Calculated properties

We ran r²SCAN+rVV10 on NiPS (Pbcn) and found that its Bader partial charge averaged over Ni sites is 0.38 e, its Bader partial charge averaged over P sites is 0.25 e and its Bader partial charge averaged over S sites is -0.63 e.